Simulation summary

Within rev-vdW-DF2, 2L In2S3 (α-In2Se3 type, fourfold sides outward, AbBcA BaCcB) (stacking read from the bottom up, capitals denote anions, electrostatically doped in a symmetric double-gate geometry, carrier temperature 300 K, ions clamped) (remark: not checked against measurements) is found to have a carrier density in layer 1 from the bottom normalized to the total of 3×10¹³ holes/cm² of 0.51, a carrier density in layer 2 from the bottom normalized to the total of 3×10¹³ holes/cm² of 0.49, a carrier density in layer 1 from the bottom normalized to the total of 1×10¹³ holes/cm² of 0.51, a carrier density in layer 2 from the bottom normalized to the total of 1×10¹³ holes/cm² of 0.49, a carrier density in layer 1 from the bottom normalized to the total of 0.3×10¹³ holes/cm² of 0.51 and a carrier density in layer 2 from the bottom normalized to the total of 0.3×10¹³ holes/cm² of 0.49.
Within LDA, a 3-layer stack of BN in Ab Ca Ab stacking (stacking read from the bottom up, capitals denote anions, electrostatically doped in a symmetric double-gate geometry, carrier temperature 300 K, ions clamped) (remark: not checked against measurements) is found to have a carrier density in layer 1 from the bottom normalized to the total of 3×10¹³ holes/cm² of 0.28, a carrier density in layer 2 from the bottom normalized to the total of 3×10¹³ holes/cm² of 0.43, a carrier density in layer 3 from the bottom normalized to the total of 3×10¹³ holes/cm² of 0.28, a carrier density in layer 1 from the bottom normalized to the total of 1×10¹³ holes/cm² of 0.18, a carrier density in layer 2 from the bottom normalized to the total of 1×10¹³ holes/cm² of 0.65 and a carrier density in layer 3 from the bottom normalized to the total of 1×10¹³ holes/cm² of 0.18.
a 4-layer stack of InSe in AbbA BccB CaaC AbbA stacking (stacking read from the bottom up, capitals denote anions, electrostatically doped in a symmetric double-gate geometry, carrier temperature 300 K, ions clamped) was studied in LDA (remark: not checked against measurements), where its carrier density in layer 1 from the bottom normalized to the total of 3×10¹³ holes/cm² equals 0.18, its carrier density in layer 2 from the bottom normalized to the total of 3×10¹³ holes/cm² equals 0.31, its carrier density in layer 3 from the bottom normalized to the total of 3×10¹³ holes/cm² equals 0.32, its carrier density in layer 4 from the bottom normalized to the total of 3×10¹³ holes/cm² equals 0.19, its carrier density in layer 1 from the bottom normalized to the total of 1×10¹³ holes/cm² equals 0.16 and its carrier density in layer 2 from the bottom normalized to the total of 1×10¹³ holes/cm² equals 0.33.
an AbA BcB CaC van der Waals homostructure of 3 MoSe2 layers (stacking read from the bottom up, capitals denote anions, electrostatically doped in a symmetric double-gate geometry, carrier temperature 300 K, ions clamped) was studied in r²SCAN+rVV10 (remark: not checked against measurements), where its carrier density in layer 1 from the bottom normalized to the total of 3×10¹³ holes/cm² equals 0.19, its carrier density in layer 2 from the bottom normalized to the total of 3×10¹³ holes/cm² equals 0.51, its carrier density in layer 3 from the bottom normalized to the total of 3×10¹³ holes/cm² equals 0.29, its carrier density in layer 1 from the bottom normalized to the total of 1×10¹³ holes/cm² equals 0.16, its carrier density in layer 2 from the bottom normalized to the total of 1×10¹³ holes/cm² equals 0.56 and its carrier density in layer 3 from the bottom normalized to the total of 1×10¹³ holes/cm² equals 0.28.